{"formula": "MnP-type PdSi", "sg": "No. 62", "case": "(010) face, 6.9 Å slab", "xc": "PBE", "density of states within about 0.2 eV of the Fermi energy [states/eV per atom]": 0.411}
{"formula": "Pt₂Si₃", "sg": "No. 194", "case": "(0001) face, 6.0 Å slab", "xc": "LDA", "remark": "doubtful", "density of states within about 0.2 eV of the Fermi energy [states/eV per atom]": 0.365}
{"formula": "MnS₂", "sg": "No. 205", "case": "(001) face, 11.0 Å slab", "xc": "PBE", "density of states within about 0.2 eV of the Fermi energy [states/eV per atom]": 0.529, "spin polarization near the Fermi level [%]": -93.77, "maximum spin magnetic moment on a single atom [Bohr magnetons]": 2.845}
{"formula": "Cu", "case": "(0001)-oriented film, ~13 Å thick, outermost Cu replaced by Pd", "xc": "LDA", "density of states within about 0.2 eV of the Fermi energy [states/eV per atom]": 0.405}
{"formula": "Ba₃Al₂Si₂", "sg": "No. 71", "case": "(010) face, 12.5 Å slab", "xc": "r2SCAN", "density of states within about 0.2 eV of the Fermi energy [states/eV per atom]": 0.601}
{"formula": "FeB-type TiSi", "case": "(001) face, 12.5 Å slab", "xc": "r2SCAN", "density of states within about 0.2 eV of the Fermi energy [states/eV per atom]": 0.731}
{"formula": "orthorhombic FeB₄", "case": "(010) face, 7.9 Å slab", "xc": "PBEsol", "density of states within about 0.2 eV of the Fermi energy [states/eV per atom]": 0.330, "spin polarization near the Fermi level [%]": -16.90, "maximum spin magnetic moment on a single atom [Bohr magnetons]": 0.470}
{"formula": "TaC", "case": "(110)-oriented film, ~9 Å thick", "xc": "r2SCAN", "density of states within about 0.2 eV of the Fermi energy [states/eV per atom]": 0.336}
{"formula": "HfZrTiN₃", "sg": "No. 44", "case": "(010) face, 6.7 Å slab", "xc": "r2SCAN+rVV10", "density of states within about 0.2 eV of the Fermi energy [states/eV per atom]": 0.325}
{"formula": "Ru₂Al₃", "sg": "No. 139", "case": "(001) face, 14.3 Å slab", "xc": "PBEsol", "remark": "doubtful", "density of states within about 0.2 eV of the Fermi energy [states/eV per atom]": 0.204}
{"formula": "MoGeSi", "sg": "Fdd2", "case": "(010) surface, 4.4 Å film", "xc": "r2SCAN", "density of states within about 0.2 eV of the Fermi energy [states/eV per atom]": 0.714}
{"formula": "Ir₂Ni", "case": "(0001)-oriented film, thickness ≈ 13 Å, indexed as {111} in the underlying cubic cell", "xc": "RPBE", "density of states within about 0.2 eV of the Fermi energy [states/eV per atom]": 1.476, "spin polarization near the Fermi level [%]": -12.18, "maximum spin magnetic moment on a single atom [Bohr magnetons]": 0.428}